Within LAK on r2SCAN geometries, an O atom (bonded to 1 In and 3 Ga at 1.88 to 2.46 Å) in melt-quenched amorphous InGaZnO4 (quench rate 270 K/ps) (quenched sample no. 4, free of defects) (remark: such values missed their lab check; a learned potential made the glass) is found to have a ¹⁷O quadrupole coupling C_Q (eQV_zz/h) of 3.48 MHz.